Computed values

Crystal & Space group & Case & Theory & Remark & Result \\
\hline
Ge2Si3 & I41 & neutral Si vacancy (next to 2 Ge and 2 Si), 40-atom cell, Ge-rich & DFT-PBEsol & - & ΔE$_f$ 3.0 eV \\
ordered Sn$_{0.3125}$Si$_{0.1875}$Ge$_{0.5}$ & Pm & P-for-Ge substitution (site 2 of 8), 6.25% P & DFT-PBEsol & - & computed E$_{LUMO}$ − E$_{HOMO}$ 0.000 eV \\
La$_2$GeI$_2$ & R-3m & Te-for-I substitution, 7.14% Te & DFT (LDA) & doubtful & total magnetization of the cell 0.000 μB; largest local magnetic moment (spin contribution) 0.000 μB \\
barium vanadium sulfide (BaVS$_3$) & C222$_1$ & - & DFT-PBEsol & - & N(E) within ~0.2 eV of E$_F$ 0.647 states/eV per atom; electron spin polarization in an energy window around E$_F$ 78.63 %; largest local magnetic moment (spin contribution) 0.466 μB \\
ordered Cs$_{0.75}$Rb$_{0.25}$ScS$_2$ & R3m & - & DFT-HSE06 & - & volume 26 Å^3/atom \\
NbCrNi14 & P4/mmm & neutral Ni vacancy (site 3 of 5), 32-atom cell & DFT-PBEsol & - & average outward breathing displacement of the defect's nearest neighbours -0.018 angstrom; greatest distance moved by any host atom 0.024 angstrom \\
Sn$_2$Si$_4$CGe$_5$ & R3 & Sb-for-Sn substitution (next to 4 Ge), 12.5% Sb & DFT-PBEsol & - & N(E) within ~0.4 eV of E$_F$ 0.206 states/eV per atom \\
RuCoNiAl3 & P3m1 & Pb substituting for Al (next to 6 Al, 3 Co, 2 Ni and 3 Ru), 1 in 18 & DFT-r2SCAN & - & lattice parameter a 4.123 angstrom; cell parameter along the c axis 5.059 angstrom; average of the 14 shortest interatomic distances from the doping site 2.762 angstrom; change in average atomic volume 2.603 % \\
Sc$_4$PtIn$_3$ & P4/mmm & (110) surface, 4.6 Å film & DFT-r2SCAN & - & γ$_{surf}$ 1.0 J m-2 \\
Zr2VCN2 & P3m1 & Mo substituting for V, 1 in 4 & rev-vdW-DF2 & - & N(E) within ~0.4 eV of E$_F$ 0.439 states/eV per atom \\
YInCu$_2$Sn$_2$S$_6$ & C2 & - & DFT-PBEsol & - & strong-absorption onset (α = 10 μm⁻¹) 1.563 eV; reflectance at 589 nm 38.28 %; index of refraction at 589 nm 3.937; extinction coefficient k at 589 nm 1.069; index of refraction at 193 nm 1.598; extinction coefficient k at 193 nm 2.054 \\
Sc$_5$CuZn$_4$ & P4/mmm & (101) surface, 9.6 Å film & DFT-r2SCAN & - & mean distance to the closest neighbouring atom 2.771 angstrom; extent of the slab's atomic coordinates along the surface normal 9.246 angstrom; shortest interatomic distance 2.635 angstrom \\